Calculated properties

EAM (force field) run on cubic titanium trialuminide finished: relative total energy (I4/mmm phase taken as zero) = -14.23 meV per atom
RPA@r2SCAN run on hcp indium metal, relaxed from Cmcm finished: relative total energy (I4/mmm phase taken as zero) = 14.99 meV per atom